Relaxed structures from a DFT study of TiF2 adsorbed on Al-terminated γ-TiAl(110) precovered with 17.5 Al per nm²

They can include metastable forms and reference structures, such as a clean host or a free molecule. Learned potentials proposed many of the starting structures, and made any amorphous part.

A slab (Al72F2Ti37), relaxed in rev-vdW-DF2 with the first 48 atoms held:
111
Lattice="12.1905 0 0 -4.0635 11.2331 0 0 0 27.5" pbc="T T F"
Al 0 1.404 6
Al 4.064 1.404 6
Al 8.127 1.404 6
Al 0 4.212 6
Al 4.064 4.212 6
Al 8.127 4.212 6
Al 0 7.021 6
Al 4.064 7.021 6
Al 8.127 7.021 6
Al 0 9.829 6
Al 4.064 9.829 6
Al 8.127 9.829 6
Ti 2.032 0 7.404
Ti 6.095 0 7.404
Ti 10.159 0 7.404
Ti 2.032 2.808 7.404
Ti 6.095 2.808 7.404
Ti 10.159 2.808 7.404
Ti -2.032 5.617 7.404
Ti 2.032 5.617 7.404
Ti 6.095 5.617 7.404
Ti -2.032 8.425 7.404
Ti 2.032 8.425 7.404
Ti 6.095 8.425 7.404
Al 0 1.404 8.808
Al 4.064 1.404 8.808
Al 8.127 1.404 8.808
Al 0 4.212 8.808
Al 4.064 4.212 8.808
Al 8.127 4.212 8.808
Al 0 7.021 8.808
Al 4.064 7.021 8.808
Al 8.127 7.021 8.808
Al 0 9.829 8.808
Al 4.064 9.829 8.808
Al 8.127 9.829 8.808
Ti 2.032 0 10.212
Ti 6.095 0 10.212
Ti 10.159 0 10.212
Ti 2.032 2.808 10.212
Ti 6.095 2.808 10.212
Ti 10.159 2.808 10.212
Ti -2.032 5.617 10.212
Ti 2.032 5.617 10.212
Ti 6.095 5.617 10.212
Ti -2.032 8.425 10.212
Ti 2.032 8.425 10.212
Ti 6.095 8.425 10.212
Al 0.001 1.405 11.627
Al 4.063 1.404 11.63
Al 8.123 1.407 11.622
Al 0.001 4.208 11.62
Al 4.066 4.211 11.627
Al 8.125 4.208 11.627
Al 0.004 7.019 11.61
Al 4.064 7.018 11.615
Al 8.126 7.018 11.613
Al 0 9.837 11.615
Al 4.061 9.837 11.617
Al 8.13 9.833 11.615
Ti 2.026 0.002 13.03
Ti 6.087 0.004 13.023
Ti 10.159 0.003 13.019
Ti 2.034 2.807 13.022
Ti 6.095 2.809 13.042
Ti 10.159 2.807 13.016
Ti -2.026 5.618 13.005
Ti 2.029 5.614 13.008
Ti 6.099 5.617 13.024
Ti -2.021 8.423 12.991
Ti 2.031 8.428 12.987
Ti 6.091 8.43 12.983
Al 0.006 1.401 14.422
Al 4.061 1.406 14.433
Al 8.119 1.399 14.369
Al 0.011 4.217 14.406
Al 4.066 4.201 14.423
Al 8.125 4.218 14.413
Al 0.014 7.032 14.388
Al 4.06 7.011 14.391
Al 8.123 7.028 14.383
Al -0.005 9.832 14.407
Al 4.049 9.809 14.396
Al 8.136 9.818 14.388
Al 10.139 2.791 15.785
Al 2.033 5.614 15.843
Al -2.025 5.715 15.829
Al 6.082 8.324 15.799
Al 2.019 8.389 15.815
Al -2.025 8.493 15.819
Al 6.09 11.101 15.836
Al 2.005 0.028 15.897
Al 2.006 2.811 15.872
Al 6.138 2.755 15.924
Al 6.1 5.557 15.868
Al 1.999 11.165 15.879
Al 0.002 4.296 17.243
Al 8.162 1.191 17.276
Al -0.094 1.387 17.349
Al 4.054 1.393 17.326
Al 4.058 4.182 17.319
Al 8.19 4.305 17.261
Al 4.058 6.957 17.301
Al 0.005 7.07 17.3
Al 8.123 7.068 17.284
Al 4.043 9.685 17.263
Al -0.012 9.827 17.324
Al 8.121 9.797 17.299
Ti 10.152 2.954 18.609
F 8.884 1.455 18.952
F 10.526 3.795 20.139

A slab (Al72F2Ti37), relaxed in rev-vdW-DF2 with the first 48 atoms held:
111
Lattice="12.1905 0 0 -4.0635 11.2331 0 0 0 27.5" pbc="T T F"
Al 0 1.404 6
Al 4.064 1.404 6
Al 8.127 1.404 6
Al 0 4.212 6
Al 4.064 4.212 6
Al 8.127 4.212 6
Al 0 7.021 6
Al 4.064 7.021 6
Al 8.127 7.021 6
Al 0 9.829 6
Al 4.064 9.829 6
Al 8.127 9.829 6
Ti 2.032 0 7.404
Ti 6.095 0 7.404
Ti 10.159 0 7.404
Ti 2.032 2.808 7.404
Ti 6.095 2.808 7.404
Ti 10.159 2.808 7.404
Ti -2.032 5.617 7.404
Ti 2.032 5.617 7.404
Ti 6.095 5.617 7.404
Ti -2.032 8.425 7.404
Ti 2.032 8.425 7.404
Ti 6.095 8.425 7.404
Al 0 1.404 8.808
Al 4.064 1.404 8.808
Al 8.127 1.404 8.808
Al 0 4.212 8.808
Al 4.064 4.212 8.808
Al 8.127 4.212 8.808
Al 0 7.021 8.808
Al 4.064 7.021 8.808
Al 8.127 7.021 8.808
Al 0 9.829 8.808
Al 4.064 9.829 8.808
Al 8.127 9.829 8.808
Ti 2.032 0 10.212
Ti 6.095 0 10.212
Ti 10.159 0 10.212
Ti 2.032 2.808 10.212
Ti 6.095 2.808 10.212
Ti 10.159 2.808 10.212
Ti -2.032 5.617 10.212
Ti 2.032 5.617 10.212
Ti 6.095 5.617 10.212
Ti -2.032 8.425 10.212
Ti 2.032 8.425 10.212
Ti 6.095 8.425 10.212
Al 0 1.399 11.614
Al 4.063 1.401 11.616
Al 8.13 1.397 11.614
Al -0.003 4.22 11.615
Al 4.064 4.216 11.616
Al 8.127 4.218 11.614
Al -0.002 7.026 11.623
Al 4.064 7.026 11.631
Al 8.126 7.021 11.627
Al 0 9.824 11.631
Al 4.066 9.824 11.623
Al 8.128 9.829 11.627
Ti 6.102 -0.001 13.021
Ti 2.021 2.812 12.986
Ti 6.106 2.805 12.987
Ti 10.159 2.808 12.986
Ti 2.025 5.618 13.022
Ti 6.093 5.621 13.02
Ti 10.153 5.622 13.016
Ti -2.042 8.428 13.034
Ti 2.032 8.425 13.03
Ti 6.105 8.422 13.034
Ti -2.029 11.23 13.02
Ti 6.101 11.227 13.015
Al 0 1.396 14.399
Al 4.056 1.414 14.384
Al 8.144 1.421 14.398
Al -0.017 4.196 14.398
Al 4.07 4.204 14.384
Al 8.127 4.221 14.399
Al -0.016 7.017 14.37
Al 4.074 7.016 14.413
Al 8.121 7.03 14.428
Al -0.011 9.835 14.413
Al 4.08 9.834 14.37
Al 8.133 9.82 14.427
Al 6.106 0.128 15.842
Al 2.021 2.726 15.803
Al 10.159 2.809 15.809
Al 6.106 2.895 15.804
Al 2.021 5.495 15.843
Al 2.032 8.428 15.787
Al 10.19 0.039 15.863
Al 10.127 5.579 15.863
Al 6.087 5.663 15.863
Al -1.995 8.39 15.916
Al 6.059 8.462 15.916
Al -2.023 11.19 15.862
Al 0.009 1.367 17.309
Al 4.06 1.446 17.288
Al 8.147 1.523 17.27
Al -0.02 4.096 17.27
Al 4.067 4.175 17.288
Al 8.118 4.253 17.31
Al 0.016 6.826 17.289
Al 4 6.955 17.255
Al 8.118 7.032 17.326
Al 8.136 9.82 17.325
Al 0.063 9.899 17.255
Al 4.046 10.026 17.289
Ti 2.032 8.427 18.436
F 0.718 7.091 19.029
F 3.345 9.763 19.03

A slab (Al72F2Ti37), relaxed in rev-vdW-DF2 with the first 48 atoms held:
111
Lattice="12.1905 0 0 -4.0635 11.2331 0 0 0 27.5" pbc="T T F"
Al 0 1.404 6
Al 4.064 1.404 6
Al 8.127 1.404 6
Al 0 4.212 6
Al 4.064 4.212 6
Al 8.127 4.212 6
Al 0 7.021 6
Al 4.064 7.021 6
Al 8.127 7.021 6
Al 0 9.829 6
Al 4.064 9.829 6
Al 8.127 9.829 6
Ti 2.032 0 7.404
Ti 6.095 0 7.404
Ti 10.159 0 7.404
Ti 2.032 2.808 7.404
Ti 6.095 2.808 7.404
Ti 10.159 2.808 7.404
Ti -2.032 5.617 7.404
Ti 2.032 5.617 7.404
Ti 6.095 5.617 7.404
Ti -2.032 8.425 7.404
Ti 2.032 8.425 7.404
Ti 6.095 8.425 7.404
Al 0 1.404 8.808
Al 4.064 1.404 8.808
Al 8.127 1.404 8.808
Al 0 4.212 8.808
Al 4.064 4.212 8.808
Al 8.127 4.212 8.808
Al 0 7.021 8.808
Al 4.064 7.021 8.808
Al 8.127 7.021 8.808
Al 0 9.829 8.808
Al 4.064 9.829 8.808
Al 8.127 9.829 8.808
Ti 2.032 0 10.212
Ti 6.095 0 10.212
Ti 10.159 0 10.212
Ti 2.032 2.808 10.212
Ti 6.095 2.808 10.212
Ti 10.159 2.808 10.212
Ti -2.032 5.617 10.212
Ti 2.032 5.617 10.212
Ti 6.095 5.617 10.212
Ti -2.032 8.425 10.212
Ti 2.032 8.425 10.212
Ti 6.095 8.425 10.212
Al 0.001 1.403 11.624
Al 4.064 1.41 11.616
Al 8.126 1.404 11.624
Al 0 4.207 11.619
Al 4.065 4.216 11.615
Al 8.126 4.21 11.619
Al -0.001 7.017 11.615
Al 4.064 7.026 11.62
Al 8.128 7.023 11.619
Al -0.001 9.822 11.616
Al 4.063 9.83 11.624
Al 8.128 9.829 11.624
Ti 2.056 0 13.007
Ti 6.072 -0.001 13.007
Ti 10.158 0 13.01
Ti 2.043 2.811 13.013
Ti 6.086 2.815 13.014
Ti 10.157 2.801 13.034
Ti 2.032 5.616 12.999
Ti 6.096 5.626 13.007
Ti 10.159 5.606 13.007
Ti -2.022 8.417 13.014
Ti 2.021 8.421 13.013
Ti 6.097 8.432 13.034
Al 0.023 1.401 14.393
Al 4.064 1.407 14.422
Al 8.102 1.402 14.392
Al 0.01 4.214 14.412
Al 4.063 4.222 14.406
Al 8.117 4.216 14.41
Al 0.001 7.01 14.406
Al 4.054 7.018 14.412
Al 8.136 7.017 14.411
Al 0 9.825 14.422
Al 4.04 9.831 14.393
Al 8.152 9.83 14.392
Al 2.034 0.008 15.841
Al 10.159 -0.001 15.78
Al -2.023 5.64 15.848
Al 2.032 5.615 15.839
Al 6.087 5.592 15.847
Al 2.029 11.223 15.841
Al 2.047 2.837 15.856
Al 6.077 2.816 15.859
Al 10.16 2.868 15.892
Al -2.012 8.415 15.859
Al 2.017 8.394 15.856
Al 6.094 8.365 15.893
Al 8.075 1.439 17.243
Al 8.181 9.791 17.242
Al 4.063 1.398 17.321
Al 0.049 1.451 17.251
Al 4.058 4.204 17.324
Al 8.109 4.238 17.315
Al 0.021 4.252 17.316
Al 0.006 7.026 17.324
Al 4.042 6.977 17.316
Al 8.145 6.992 17.315
Al 0.001 9.833 17.321
Al 4.012 9.779 17.25
Ti 6.095 11.226 18.605
F 10.136 1.441 19.67
F 6.117 9.776 19.668

A slab (Al72F2Ti37), relaxed in rev-vdW-DF2 with the first 48 atoms held:
111
Lattice="12.1905 0 0 -4.0635 11.2331 0 0 0 27.5" pbc="T T F"
Al 0 1.404 6
Al 4.064 1.404 6
Al 8.127 1.404 6
Al 0 4.212 6
Al 4.064 4.212 6
Al 8.127 4.212 6
Al 0 7.021 6
Al 4.064 7.021 6
Al 8.127 7.021 6
Al 0 9.829 6
Al 4.064 9.829 6
Al 8.127 9.829 6
Ti 2.032 0 7.404
Ti 6.095 0 7.404
Ti 10.159 0 7.404
Ti 2.032 2.808 7.404
Ti 6.095 2.808 7.404
Ti 10.159 2.808 7.404
Ti -2.032 5.617 7.404
Ti 2.032 5.617 7.404
Ti 6.095 5.617 7.404
Ti -2.032 8.425 7.404
Ti 2.032 8.425 7.404
Ti 6.095 8.425 7.404
Al 0 1.404 8.808
Al 4.064 1.404 8.808
Al 8.127 1.404 8.808
Al 0 4.212 8.808
Al 4.064 4.212 8.808
Al 8.127 4.212 8.808
Al 0 7.021 8.808
Al 4.064 7.021 8.808
Al 8.127 7.021 8.808
Al 0 9.829 8.808
Al 4.064 9.829 8.808
Al 8.127 9.829 8.808
Ti 2.032 0 10.212
Ti 6.095 0 10.212
Ti 10.159 0 10.212
Ti 2.032 2.808 10.212
Ti 6.095 2.808 10.212
Ti 10.159 2.808 10.212
Ti -2.032 5.617 10.212
Ti 2.032 5.617 10.212
Ti 6.095 5.617 10.212
Ti -2.032 8.425 10.212
Ti 2.032 8.425 10.212
Ti 6.095 8.425 10.212
Al -0.002 1.398 11.618
Al 4.066 1.398 11.614
Al 8.125 1.397 11.617
Al 0.002 4.213 11.614
Al 4.066 4.215 11.614
Al 8.124 4.216 11.614
Al 0.001 7.023 11.621
Al 4.067 7.023 11.627
Al 8.124 7.026 11.629
Al 0 9.826 11.628
Al 4.064 9.83 11.63
Al 8.124 9.828 11.623
Ti 10.153 0.001 13.023
Ti 2.044 2.804 12.987
Ti 6.094 2.803 12.986
Ti 10.152 2.811 12.994
Ti -2.031 5.616 13.009
Ti 2.038 5.618 13.011
Ti 6.096 5.615 13.023
Ti -2.034 8.422 13.016
Ti 2.036 8.428 13.023
Ti 6.092 8.425 13.045
Ti -2.032 11.229 13.023
Ti 2.023 11.227 13.029
Al -0.009 1.42 14.395
Al 4.075 1.417 14.398
Al 8.114 1.401 14.405
Al 0.009 4.211 14.381
Al 4.073 4.217 14.397
Al 8.113 4.2 14.394
Al 0.013 7.02 14.401
Al 4.071 7.03 14.429
Al 8.119 7.012 14.417
Al 0.005 9.832 14.425
Al 4.061 9.83 14.432
Al 8.116 9.834 14.37
Al 2.031 0.135 15.842
Al 6.091 2.809 15.821
Al 10.137 2.783 15.811
Al 2.04 2.901 15.811
Al 10.158 5.553 15.843
Al 2.045 5.66 15.842
Al -2.053 8.454 15.783
Al 6.063 0.018 15.893
Al 10.124 0.013 15.882
Al 6.1 5.6 15.867
Al 6.133 8.424 15.924
Al 2.008 8.461 15.872
Al 0.021 6.978 17.231
Al 8.105 1.393 17.322
Al -0.02 1.513 17.259
Al 4.059 1.476 17.309
Al 8.108 4.144 17.295
Al 0.012 4.22 17.284
Al 4.071 4.238 17.315
Al 8.172 6.916 17.268
Al 4.061 7.029 17.322
Al 4.051 9.828 17.326
Al 8.162 10.008 17.275
Al -0.099 9.877 17.357
Ti -2.039 8.262 18.599
F -3.305 9.762 18.955
F -1.661 7.4 20.116

A slab (Al72F2Ti37), relaxed in rev-vdW-DF2 with the first 48 atoms held:
111
Lattice="12.1905 0 0 -4.0635 11.2331 0 0 0 27.5" pbc="T T F"
Al 0 1.404 6
Al 4.064 1.404 6
Al 8.127 1.404 6
Al 0 4.212 6
Al 4.064 4.212 6
Al 8.127 4.212 6
Al 0 7.021 6
Al 4.064 7.021 6
Al 8.127 7.021 6
Al 0 9.829 6
Al 4.064 9.829 6
Al 8.127 9.829 6
Ti 2.032 0 7.404
Ti 6.095 0 7.404
Ti 10.159 0 7.404
Ti 2.032 2.808 7.404
Ti 6.095 2.808 7.404
Ti 10.159 2.808 7.404
Ti -2.032 5.617 7.404
Ti 2.032 5.617 7.404
Ti 6.095 5.617 7.404
Ti -2.032 8.425 7.404
Ti 2.032 8.425 7.404
Ti 6.095 8.425 7.404
Al 0 1.404 8.808
Al 4.064 1.404 8.808
Al 8.127 1.404 8.808
Al 0 4.212 8.808
Al 4.064 4.212 8.808
Al 8.127 4.212 8.808
Al 0 7.021 8.808
Al 4.064 7.021 8.808
Al 8.127 7.021 8.808
Al 0 9.829 8.808
Al 4.064 9.829 8.808
Al 8.127 9.829 8.808
Ti 2.032 0 10.212
Ti 6.095 0 10.212
Ti 10.159 0 10.212
Ti 2.032 2.808 10.212
Ti 6.095 2.808 10.212
Ti 10.159 2.808 10.212
Ti -2.032 5.617 10.212
Ti 2.032 5.617 10.212
Ti 6.095 5.617 10.212
Ti -2.032 8.425 10.212
Ti 2.032 8.425 10.212
Ti 6.095 8.425 10.212
Al 0.002 1.408 11.615
Al 4.061 1.405 11.617
Al 8.128 1.401 11.616
Al 0.002 4.219 11.623
Al 4.062 4.216 11.623
Al 8.126 4.209 11.615
Al 0.001 7.02 11.627
Al 4.063 7.018 11.627
Al 8.126 7.015 11.619
Al -0.001 9.826 11.621
Al 4.065 9.826 11.621
Al 8.128 9.834 11.614
Ti 2.024 0.006 13.007
Ti 10.169 0.002 13.005
Ti 2.032 2.815 13.007
Ti 6.095 2.798 13.008
Ti 10.159 2.806 13.002
Ti 6.104 5.609 13.02
Ti 10.149 5.613 13.017
Ti -2.052 8.425 13.008
Ti 2.032 8.419 13.016
Ti 6.115 8.425 13.009
Ti 2.03 11.23 13.007
Ti 2.033 5.625 13.058
Al 0.001 1.411 14.407
Al 4.049 1.41 14.406
Al 8.14 1.403 14.404
Al -0.003 4.214 14.419
Al 4.064 4.214 14.42
Al 8.128 4.198 14.404
Al -0.026 7.023 14.398
Al 4.09 7.023 14.399
Al 8.127 7.02 14.425
Al -0.017 9.83 14.389
Al 4.08 9.827 14.39
Al 8.128 9.837 14.409
Al 6.096 0.078 15.836
Al 2.027 2.82 15.848
Al 6.109 2.832 15.849
Al 10.151 2.787 15.841
Al 10.134 5.569 15.85
Al -2.041 8.439 15.837
Al 2.032 8.44 15.791
Al 6.104 8.447 15.839
Al 2.017 0.019 15.853
Al 10.172 0.013 15.851
Al 6.123 5.595 15.855
Al 2.029 5.626 15.968
Al -0.138 6.982 17.247
Al 4.195 6.992 17.245
Al 0.001 9.867 17.247
Al -0.004 1.387 17.323
Al 4.057 1.407 17.32
Al 8.136 1.418 17.323
Al -0.037 4.15 17.308
Al 4.094 4.164 17.31
Al 8.134 4.206 17.328
Al 8.13 7.02 17.322
Al 8.127 9.822 17.32
Al 4.056 9.876 17.253
Ti 2.027 7.951 18.607
F 2.016 9.51 19.521
F 2.039 6.603 19.782
